Simulation summary

formula; symmetry; system; theory; remark; result
porous OSG low-k dielectric (SiCOH) with Si:CH3 = 3:2 (represented by Si27C18O45H54); -; reaction Si-O + HBr → Si-Br + H-O of one molecule with one Si-O bond, at one Si–O–Si linkage of 128°, 1.64 Å breaking bond selected for a low-energy saddle point, target Si bonded to 3 O and 1 C, leaving O to 2 Si; PBE0-D3(BJ) on r²SCAN+rVV10 geometries; "barely checked against measurements; the glass is a bond-switching model; probably about 0.2 eV too low, to judge by coupled cluster on molecules"; "relative TS energy ΔE_TS (w.r.t. the gas-phase reactant and guest-free glass) 0.77 eV; activation barrier ΔE‡ referenced to the molecule's most stable precursor state at the bond 1.13 eV"
OH/4H-SiC(0001) (one adsorbate on each top Si) after OH → Cl substitution at 1.0 nm⁻²; -; in-plane supercell area: 0.98 nm2; r²SCAN+rVV10; "on the hexagonally stacked one of this polytype's two terraces; the starting surface has a lower form; this method missed its lab check on level shifts"; vacuum potential energy step change from the unmodified surface, relative to the deep-slab potential 0.16 eV
otherwise clean Ge(001)-2×1; -; reaction H* + H* → H2(g) (recombinative desorption) at neighbouring atoms of two dimers in one row (Ge-H and Si-H), 2.56 nm² cell; rev-vdW-DF2//r²SCAN+rVV10; "not checked against measurements; includes a rearrangement after desorption"; E_des (product) -0.09 eV
unimolecular decomposition of GaH2(PH3)(g) to GaH(PH3)(g) and H(g); -; -; B2GP-PLYP-D3(BJ)//ωB97X-D3(BJ); not checked against measurements; bond dissociation energy (BDE) at 0 K 1.88 eV
bare Ru(0001) vs. a-HfO2 (6.7 OH/nm²); -; "initial uptake of (cyclopentadienyl)tris(dimethylamido)hafnium after the inhibitor C6H6 (100 Pa; a layer with a one-molecule gap in each cell wherever it stays), gas-phase precursor at a pressure of 10 Pa"; transition-state theory on rev-vdW-DF2//r²SCAN+rVV10 (no better than guessing on published processes); "this method missed its lab check on sticking probabilities; first steps on ideal surfaces, not a film's selectivity; one patch of a glass that a learned potential made; this approach missed its lab check on selectivity; uptake on Ru(0001) is rough"; log10 of the ratio of the uptake rate on Ru(0001) to that on HfO2 at 150 °C -2.6
zinc-blende ZnS(110) slab bearing two intact H2S, one SH and one H for every three surface Zn atoms; -; "band of the S-H stretch of SH2 bonded to Zn (the 4th highest in wavenumber of 6 such; one mode per cell), slab model with a cell area of 1.2 nm²"; rev-vdW-DF2; -; ⟨d⟩ of the stretching bonds 1.385 Å
amorphous In-Zn oxide (In:Zn = 5:1); -; O atom (bonded to 3 In and 1 Zn at 2.06 to 2.16 Å), defect-free, quenched sample 1; r²SCAN with semicore states; "such values missed their lab check; a learned potential made the glass"; ¹⁷O QCC (C_Q) -1.96 MHz
the gas-phase dissociative ionization e⁻ + 4-CF3C6H4NH2 → C7H4F3⁺ (SMILES FC(F)(F)c1cc[c]cc1) + NH2 + 2 e⁻; -; parent molecule: 4-(trifluoromethyl)aniline; B2GP-PLYP-D3(BJ)//ωB97X-D3(BJ); this method's mean absolute error is over its lab check's limit; thermochemical threshold at 0 K 13.15 eV
non-crystalline InGaZnO4 formed by cooling at 3 kelvin per picosecond; -; "O atom (bonded to 1 In, 1 Ga and 1 Zn; 3.04 Å from the defect) at an O vacancy (charge 0; the missing O was bonded to 1 In, 1 Ga and 2 Zn; nearest metals Ga at 1.6 Å, Zn at 1.9 Å, Zn at 2.5 Å, In at 2.5 Å and Ga at 3.5 Å)"; LAK on r²SCAN geometries; "such values missed their lab check; a learned potential made the glass"; ¹⁷O QCC (C_Q) 5.34 MHz
about 5 Å of melt-quenched TiN sandwiched between fcc Rh(111) contacts; -; minimum energy among 3 small samples, stack listed from the bottom, parallel close-packed rows, electrodes aligned with each other; r2SCAN; "a learned potential made the glass; the film has reacted with the leads"; "average Bader charge of Ti atoms in the interlayer 1.80 e; average Bader charge of N atoms in the interlayer -1.54 e"
amorphous oxide of Ga and Zn in the atomic ratio 1:1; -; "Ga atom (bonded to 5 O; to 4 O without the defect; 2.39 Å from the defect) at an O vacancy holding two H (charge +2; as one H on metal and a hydroxyl; the missing O was bonded to 2 Ga and 2 Zn; nearest metals Ga at 1.8 Å, Zn at 2.6 Å, Zn at 2.9 Å, Ga at 3.0 Å and Zn at 3.1 Å)"; r2SCAN; "such values missed their lab check; a learned potential made the glass"; "C_Q(⁷¹Ga) 18.7 MHz; asymmetry η_Q of the quadrupole coupling tensor 0.28"
a free-standing (010) film of 6 cation layers cut from non-polar orthorhombic (Pbcn) ZrO2; -; indexed on a 5.0 × 5.6 × 5.2 Å cell, bare; r²SCAN+rVV10; "not checked against measurements; the Pbcn crystal isn't quite a minimum; the film left that phase as it relaxed, and what it became depends on the search"; "mean effective coordination number CN_eff for cation plane 1 from the top surface and its counterpart from the bottom surface 4.6; mean effective coordination number CN_eff for cation plane 2 from the top surface and its counterpart from the bottom surface 5.7; mean effective coordination number CN_eff for cation plane 3 from the top surface and its counterpart from the bottom surface 6.1"
gas-phase dissociative ionization e⁻ + TaF5(py) → TaF5⁺ + pyridine + 2 e⁻; -; py: pyridine; ωB97M-V//ωB97X-D3(BJ); not checked against measurements; thermochemical threshold at 0 K 14.83 eV
alpha-Al2O3; R-3c; C atom occupying an O lattice site paired with an interstitial H atom, charge 0, spin 1/2, about C1 symmetry, nucleus: O with 4 Al at 1.87 to 1.99 Å, 2.7 Å from the atom with the most spin; PBEsol on HSE06 geometries; -; "a_iso(¹⁷O) -20.0 MHz; uniaxial hyperfine constant b of the oxygen-17 nucleus (A∥ = a + 2b) -7.32 MHz; C_Q(¹⁷O) 2.13 MHz; N↑ − N↓ in the atom's Voronoi cell 0.044 electrons"
Al3Zr; I4/mmm; Ti on Al's site, the 4d Al site, D023 structure; PBEsol; not checked against measurements; "relative formation energy of Ti (most stable site = 0) under extreme Al-rich conditions, at which a native defect forms at no energy cost 3.04 eV; relative formation energy of Ti (most stable site = 0) under extreme Zr-rich conditions, at which a native defect forms at no energy cost 0.26 eV; E_f − E_f,min for Ti sites at mid-range chemical potentials 1.31 eV"
methylated amorphous SiO2 with 2.8 Si-CH3/nm² and 1.4 OH/nm² (model of SiOCH); -; "reaction [C4H11O3Si]* + Ru(tmm)(CO)3 → [C4H11O3Si]Ru(tmm)(CO)2* + CO (Ru(tmm)(CO)3 = tricarbonyl(trimethylenemethane)ruthenium) at a full inhibitor layer of butyltrihydroxysilane (bound by Si(nBu)(OH)3 → SiC4H11O3* + H*; 2.8 per nm²), cell footprint 1.45 nm², gas pressure set to 10 Pa"; transition-state theory on optB88-vdW//r²SCAN+rVV10; "not checked against measurements; one patch of a glass that a learned potential made; the slab may have a lower form; with estimated vibrations"; "−k_B d ln k_des/d(1/T) of the gaseous product at 250 °C 0.17 eV; base-10 logarithm of the product desorption rate constant in s⁻¹ at 250 °C 12.4"
CHNH2(ads) → CHNH(ads) + H(ads) on Si-terminated CoSi2(111); -; -; r²SCAN+rVV10//rev-vdW-DF2; not checked against measurements; reaction energy relative to isolated adsorbed species, without coadsorbate interactions -0.53 eV
one Rh atom on free-standing monolayer 1H-WS2 with one S vacancy in the upper face; -; where it lands from above; r²SCAN+rVV10; this method missed its lab check; height relative to the layer mid-plane (negative below) 1.89 Å
Al3Ti; I4/mmm; vacancy-mediated migration of Zr, substituting for Al, as a complex with a vacant Al site; RPBE on r²SCAN geometries; "the same calculation in r2SCAN missed its lab check; an upper bound"; activation energy for diffusion with a frozen-in vacancy concentration 0.94 eV
tin-doped Hf0.5Zr0.5O2 in the polar Pca2_1 phase, Sn on 12.5% of cation sites; -; stress-free, single Hf14Zr14Sn4O64 special quasirandom structure, lowest-barrier path found without constraints for polarization reversal in 32 formula units; LDA; "not checked against measurements; the saddle is unconfirmed"; ferroelectric switching barrier 42.8 meV per formula unit
In-Ga-Zn oxide (amorphous, 2:1:1 metal atomic ratio); -; "Ga atom (bonded to 4 O; 2.52 Å from the defect) at an O vacancy holding one H (charge +1; as H on metal; the missing O was bonded to 2 Ga and 1 Zn; nearest metals Ga at 1.8 Å, Zn at 1.9 Å, Ga at 2.6 Å, Ga at 2.7 Å and Ga at 3.7 Å)"; HSE06 on r²SCAN geometries; "such values missed their lab check; a learned potential made the glass"; C_Q(⁷¹Ga) 34.4 MHz
monoclinic HfO2(010) sandwiched between TiN(001) electrodes; -; "Ti atom (bonded to 5 N at 2.05 to 2.15 Å and 1 O at 2.16 Å; bonded to the added O; in the electrode's outer plane) at interstitial O (2.1 Å into the monoclinic HfO2(010) from the electrode's outer plane) in a stack"; r²SCAN ΔSCF; "atoms' shifts narrowly missed their lab check; one small model of the interface; the stack has a lower, rebuilt form; includes a wider rearrangement of the stack; atoms move off their sites"; "XPS binding energy of Ti 2p3/2 with respect to the Fermi level, calibrated to a single experimental line 455.19 eV; Ti 2p core-level shift relative to the mean binding energy inside the defect-free electrode 0.10 eV"
gaseous ScCl3(NHMe2); -; name: trichloro(dimethylamine)scandium; PBE0-D3(BJ)//ωB97X-D3(BJ); not checked against measurements; "ionization energy without geometry relaxation 10.35 eV; IE_ad (cation made up of loosely associated fragments) 9.31 eV; adiabatic EA 0.57 eV; anion VDE 1.36 eV"
monoclinic HfO2; -; Ba atom occupying a Hf lattice site, total spin moment of 0 μB in the 0 charge state and 1 μB in the -1 charge state; r2SCAN; "one charge is never the lowest (negative U); from an extrapolated curve; such barriers missed their lab check, and real ones can be far lower"; "E_b,n (classical, CC diagram, q = 0 before capture) 0.00 eV; Marcus-theory energy barrier to electron capture, initial charge 0 0.10 eV"